DFT results

| compound | case | method | remark | transition level above valence band of monolayer MoS2 (0/-1) [eV] |
|---|---|---|---|---|
| an S vacancy with added 2 F near the interface of amorphous HfO2 on monolayer MoS2 | 1.5 Å into the monolayer MoS2 from interface 1 | HISS | one site in one model; the same calculation in HSE06 missed its lab check | 1.32 |